## clean (001)-oriented C54 TiSi₂ surface, O atom (bonded to C, and to Ti of the surface; one of 4 alike) of intact adsorbed dicobalt hexacarbonyl tert-butylacetylene, 0.64 nm⁻² coverage
r2SCAN ΔSCF on r2SCAN+rVV10 geometries results
remark: its lab check passed, but had no case like this; the thin slab distorts; the surface is metastable, as it has a lower form; partly dissociated, with a bond stretched by over 18%
BE(O 1s) relative to the Fermi edge with single-line experimental calibration: 530.69 eV

## amorphous Al2O3 between Mo(110) electrodes with 6.2 more O per nm², O atom (bonded to 1 Al at 1.78 Å, 2 Mo at 2.02 to 2.15 Å and 1 La at 2.35 Å; bonded to the added La; 1.4 Å outside the electrode's outer plane) at La on Mo's site (0.6 Å outside the electrode's outer plane) in a stack
r2SCAN ΔSCF results
remark: atoms' shifts narrowly missed their lab check; one small model of the interface; the stack has a lower, rebuilt form; the oxide's binding energies are probably too high
O 1s CEBE (zero at E_F, scale calibrated to one measured line): 530.76 eV

## amorphous HfO2 with 6.7 F per nm², O atom (bonded to H and C, and to Hf of the surface; donating an H bond to F) of intact adsorbed EtOH, coverage 0.84 per nm²
HSE06 ΔSCF on r2SCAN+rVV10 geometries results
remark: its lab check passed, but had no case like this; one small patch, and a learned potential made the glass; the surface is metastable, as it has a lower form; a bond of the surface opens
binding energy E_b of the oxygen 1s level with respect to the vacuum level of the surface without adsorbates (calibrated to one measured line): 539.28 eV
O 1s core-level shift with respect to the substrate line: 3.65 eV

## silanol-terminated SiO₂ (α-cristobalite, (101) face) with 4.9 single ≡Si–OH sites per nm², surface O atom (bonded to Si, and to In of the adsorbate; accepting an H bond from O; 0.4 Å below the adsorbate-free surface's top heavy atom) beside the adsorbed product of the step O-InMe2* + NH3 → O-InMe(NH2)* + CH4 (earlier: InMe3 binds at O-H and loses Me as CH4), 0.61 nm⁻² coverage
r2SCAN ΔSCF on r2SCAN+rVV10 geometries results
remark: its lab check passed, but had no case like this; the product may have lower forms
binding energy E_b of the oxygen 1s level with respect to the vacuum level of the surface without adsorbates (calibrated to one measured line): 536.55 eV
O 1s core-level shift with respect to the substrate line: -1.42 eV
initial-state contribution to the substrate-referenced oxygen 1s binding-energy shift: -0.78 eV
screening component of the substrate-referenced oxygen 1s binding-energy shift: -0.64 eV

## hydroxylated m-ZrO₂(1̄11) slab with 4.5 bridge-bonded OH per nm² of surface, O atom (bonded to P, and to Zr of the surface) of intact adsorbed BuPO3H2, 0.75 nm⁻² coverage
r2SCAN ΔSCF on r2SCAN+rVV10 geometries results
remark: its lab check passed, but had no case like this; at best metastable, as a reacted form is lower
binding energy E_b of the oxygen 1s level with respect to the vacuum level of the surface without adsorbates (calibrated to one measured line): 535.98 eV
O 1s core-level shift with respect to the substrate line: 1.32 eV
initial-state contribution to the substrate-referenced oxygen 1s binding-energy shift: 0.15 eV
screening component of the substrate-referenced oxygen 1s binding-energy shift: 1.17 eV

## m-HfO₂(001) with TiN(111) top and bottom electrodes, O atom (bonded to 3 Hf at 2.05 to 2.11 Å; 2.5 Å from the defect's centre; 3.3 Å into the monoclinic HfO2(001) from the electrode's outer plane) at interstitial O (0.9 Å outside the electrode's outer plane) in a stack
LAK ΔSCF on r2SCAN geometries results
remark: atoms' shifts narrowly missed their lab check; one small model of the interface; the oxide's binding energies are probably too high
O 1s CEBE (zero at E_F, scale calibrated to one measured line): 531.28 eV

## hydroxylated bixbyite In2O3(111), with 3.4 bridging OH per nm², O atom (in C2H3O2; bonded to C, and to In of the surface) of reacted acetic acid (split into C2H3O2 (on In) and H (on O)), coverage 0.56 per nm²
PBEsol ΔSCF on r2SCAN+rVV10 geometries results
remark: other products may be lower
binding energy E_b of the oxygen 1s level with respect to the vacuum level of the surface without adsorbates (calibrated to one measured line): 536.17 eV
O 1s core-level shift with respect to the substrate line: 2.11 eV

## AlN(0001) with OH (θ = 3/4) and H₂O (θ = 1/4) coadsorbed on separate top-layer Al atoms, surface O atom (bonded to 2 H and Al; donating an H bond to Cl, donating an H bond to O; level with the adsorbate-free surface's top heavy atom) beside intact adsorbed BCl3, 1.00 nm⁻² coverage
PBEsol ΔSCF on r2SCAN+rVV10 geometries results
remark: its lab check passed, but had no case like this; the slab has an unscreened polarization field; the surface is metastable, as it has a lower form; the slab's own field lowers the top's lines by roughly 0.55 eV against the substrate's; a bond of the surface opens
binding energy E_b of the oxygen 1s level with respect to the vacuum level of the surface without adsorbates (calibrated to one measured line): 538.01 eV

## hydroxylated wz-ZnO(0001) (5.6 μ-OH nm⁻²), surface O atom (bonded to Zn, and to Cl of the adsorbate; 0.7 Å above the adsorbate-free surface's top heavy atom) beside reacted ClF3 (split into ClF2 (on O and Zn) and F (on Zn)), 0.92 nm⁻² coverage
r2SCAN ΔSCF on r2SCAN+rVV10 geometries results
remark: its lab check passed, but had no case like this; the slab has an unscreened polarization field; the slab's own field lowers the top's lines by roughly 0.2 eV against the substrate's; other products may be lower; less sure, as electrons probably drifted into a level that the hole pulls down
binding energy E_b of the oxygen 1s level with respect to the vacuum level of the surface without adsorbates (calibrated to one measured line): 536.29 eV
O 1s core-level shift with respect to the substrate line: 3.02 eV

## Cl/Si₀.₅Ge₀.₅(100)-(2×1) with two Cl per dimer, one on each atom, O atom (bonded to Ru, and to Si of the surface; one of 2 alike) of intact adsorbed RuO4, 0.82 nm⁻² coverage
r2SCAN ΔSCF on r2SCAN+rVV10 geometries results
remark: its lab check passed, but had no case like this; one random arrangement of the alloy; at best metastable, as a reacted form is lower; a bond of the surface opens; less sure, as electrons probably drifted into a level that the hole pulls down
binding energy E_b of the oxygen 1s level with respect to the vacuum level of the surface without adsorbates (calibrated to one measured line): 536.58 eV

## bare In0.5Ga0.5As(110), O atom (bonded to H and C; donating an H bond to O) of intact adsorbed hexafluoroacetylacetone (enol), coverage 0.69 per nm²
r2SCAN ΔSCF on r2SCAN+rVV10 geometries results
remark: its lab check passed, but had no case like this; the alloy is an ordered stand-in
binding energy E_b of the oxygen 1s level with respect to the vacuum level of the surface without adsorbates (calibrated to one measured line): 537.32 eV

## bare Mo(110), O atom (bonded to H and C, and to 2 Mo of the surface) of intact adsorbed tBuOH, coverage 0.89 per nm²
RPBE ΔSCF on r2SCAN+rVV10 geometries results
remark: its lab check passed, but had no case like this
BE(O 1s) relative to the Fermi edge with single-line experimental calibration: 533.37 eV